AuInNF in R3m; PBE+D3(BJ); ρ 9.311 g/cm^3; average nearest-neighbor distance ⟨d<sub>NN</sub>⟩ 2.308 angstrom; cell parameter a 3.341 angstrom; c lattice constant 19.08 angstrom; average of the 3 shortest interatomic distances from the Au site 2.535 angstrom